{"compound": "Rb2MgCdF6", "space_group": "Fm-3m", "method": "HSEsol", "calculated bandgap energy [eV]": 7.18}
{"compound": "LiSr2NSe", "space_group": "P4/mmm", "system": "on the lattice of LiSr2NTe", "method": "MN12-SX", "calculated bandgap energy [eV]": 1.18}
{"compound": "Ti2Mo", "space_group": "I4/mmm", "method": "r²SCAN+SOC", "calculated bandgap energy [eV]": 0.00}
{"compound": "Pt3Ag2", "space_group": "C2/m", "method": "vdW-DF3-opt2", "calculated bandgap energy [eV]": 0.00}
{"compound": "SrN", "space_group": "C2/m", "method": "HSE06", "calculated bandgap energy [eV]": 0.00}
{"compound": "MgZnO2", "space_group": "P3m1", "method": "HSE06", "calculated bandgap energy [eV]": 3.52, "expt.": "Mg0.5Zn0.5O (alloy): band gap = 4.5 eV (film, metastable solid solution)"}
{"compound": "LaAs2O4Br", "space_group": "P4/mmm", "method": "HSE06", "calculated bandgap energy [eV]": 1.05}
{"compound": "GePTe3", "space_group": "R-3", "system": "-3% biaxial strain in the (0001) plane", "method": "r²SCAN+D3(BJ)", "remark": "doubtful: it relaxed to a cell whose proportions differ from the given one's by over 8%", "calculated bandgap energy [eV]": 0.66}